formula & space group & system & functional & result \\
\hline
Na2CuOsO6 & I4/m & - & r²SCAN+U & ρ 5.88 g/cm³ \\
Cr$_{16}$O$_{23}$ & P2 & - & r²SCAN+U & bulk modulus B 214 GPa \\
Ca$_2$BAsN$_4$ & I$\bar{4}$ & - & r2SCAN & ρ 4.11 g/cm³; energy above the convex hull of competing phases 182 meV per atom; crystal binding energy relative to isolated atoms 4.82 eV/atom \\
V$_2$Ta$_2$Mg$_2$O$_9$ & P$\bar{3}$c1 & - & r2SCAN & E$_f$ -2.9 eV/atom \\
K5MnZrNbO5F6 & P-421m & - & r²SCAN+U+rVV10 & modulus of rigidity 36 GPa; elastic modulus 95 GPa \\
CuK$_3$O$_2$F$_2$ & Immm & - & r²SCAN+rVV10 & ρ 3.05 g/cm³; energy above the convex hull of competing phases 37 meV per atom; crystal binding energy relative to isolated atoms 3.82 eV/atom \\
Sc$_{14}$LiNa$_6$As$_7$S$_{14}$ & P$\bar{3}$ & (3$\bar{1}$$\bar{2}$2) surface plane & r²SCAN+rVV10 & IP 4.5 eV \\
Ag3CuSi2Te6 & P-1 & - & r²SCAN+rVV10 & ρ 5.68 g/cm³; energy above the convex hull of competing phases 42 meV per atom; crystal binding energy relative to isolated atoms 3.22 eV/atom \\